Calculated properties

| compound | symmetry | case | method | remark | result |
|---|---|---|---|---|---|
| reaction Hf(cyclo[C(CH2)CHCHCHCH])(CH3O)(MeCp)(CH3)* → Hf(CH3O)(MeCp)(CH3)* + cyclo[C(CH2)CHCHCHCH]* on Si-terminated HfSi(210) (axes b < c < a) | - | - | harmonic transition-state theory on RPBE//rev-vdW-DF2 | - | log10(k$_{rev}$/s⁻¹) at 300 °C, per site at unit coverages -2.2 |
| fully H-terminated diamond(111), one H per top-layer C | - | C atom (in C3H9Si; bonded to 3 H and Si; one of 3 alike) of the adsorbed product of the step C-H* + SiMe3(NMe2) → C-SiMe3* + HNMe2, θ = 1.14 nm⁻² | PBEsol ΔSCF on r2SCAN+rVV10 geometries | its lab check passed, but had no case like this; the product may have lower forms | C 1s binding energy (referenced to the vacuum level of the adsorbate-free surface, calibrated to one measured line) 288.41 eV; XPS chemical shift of C 1s from the substrate component 0.04 eV |
| gaseous Se(NH2)(OiPr) | - | name: amido(isopropoxo)selenium | G0W0@ωB97X-D3(BJ)//ωB97X-D3(BJ) | - | E$_{B}$ of occupied level 7 (numbered from the HOMO, degenerate levels grouped) 13.5 eV; E$_{B}$ of occupied level 8 (numbered from the HOMO, degenerate levels grouped) 13.9 eV; E$_{B}$ of occupied level 9 (numbered from the HOMO, degenerate levels grouped) 14.1 eV; E$_{B}$ of occupied level 10 (numbered from the HOMO, degenerate levels grouped) 15.2 eV; E$_{B}$ of occupied level 11 (numbered from the HOMO, degenerate levels grouped) 15.6 eV; E$_{B}$ of occupied level 12 (numbered from the HOMO, degenerate levels grouped) 16.6 eV |
| amorphous In-Ga-O with In:Ga = 3:1 | - | O atom (bonded to 1 In and 2 Ga; 2.64 Å from the defect) at an O vacancy (charge +2; the missing O was bonded to 3 In and 1 Ga; nearest metals In at 2.0 Å, In at 2.0 Å, Ga at 2.2 Å, In at 2.6 Å and Ga at 3.7 Å) | HSE06 on r2SCAN geometries | such values missed their lab check; a learned potential made the glass | ¹⁷O quadrupolar coupling constant C_Q 5.19 MHz |
| aqueous-phase intermediate of Si-Ge bond breaking in cluster SiH$_{2}$(OH)-GeH$_{3}$ (SiGe model) by H2O, H$_{3}$PO$_{4}$-assisted | - | 3 further explicit waters, etchant at 1 mol/L, direct path with no adduct; at this point: with the bond broken and a new group on the center | B3LYP-D4/C-PCM | - | Si(central)–Ge(leaving) bond length 4.579 angstrom |
| zinc(II) selenide (ZnSe) | - | Ti on the Zn site, N↑ − N↓ equivalent to 1 μB at q = +1 and 2 μB at q = 0 | DD-r2SCAN | such values missed their lab check | E$_{em}$ for electron capture at q = +1 (vertical, if radiative) 1.03 eV; E$_{abs}$ for electron photoemission to the conduction band from q = 0 (vertical) 1.69 eV; E$_{em}$ for hole capture at q = 0 (vertical, if radiative) 1.12 eV; vertical optical transition energy for hole ionization at q = +1 1.77 eV |
| indium gallium zinc oxide (InGaZnO$_{4}$) | P2/m, monoclinic | complex of a Zn-site vacancy and Al on the Ga site, cation-ordered structure, total magnetic moment 1 μB for q = +1 and 0 μB for q = 0 | HSE06 + one-dimensional multiphonon theory | one charge is never the lowest (negative U); the carrier changes its orbital on the way; other routes probably dominate; such values missed their lab check badly, and real capture can be far faster | σ$_{n}$ (direct multiphonon, 300 K, q = +1) 3.9e-15 cm²; σ$_{n}$ (direct multiphonon, 150 K, q = +1) 8.7e-15 cm²; σ$_{n}$ (direct multiphonon, 450 K, q = +1) 2.4e-15 cm²; direct multiphonon rate coefficient for electron capture at T = 300 K into the defect with initial charge q = +1 9.2e-08 cm³/s; thermal activation energy of σ$_{n}$ near 300 K, electron capture at q = +1 -0.03 eV |
| the reaction CH3* → CH2* + H* on Si-terminated NiSi2(111) precovered with 5.2 CH3 per nm² | - | 1.15 nm² cell | harmonic transition-state theory on r2SCAN+rVV10//rev-vdW-DF2 | the same calculation in rev-vdW-DF2 missed its lab check on clean surfaces' barriers | log10(k$_{1}$/s⁻¹), forward step, T = 200 °C -3.6; log10(k$_{1}$/s⁻¹), forward step, T = 300 °C -0.8; log10(k$_{1}$/s⁻¹), forward step, T = 400 °C 1.2; log10(k$_{rev}$/s⁻¹) at 300 °C, per site at unit coverages 5.8 |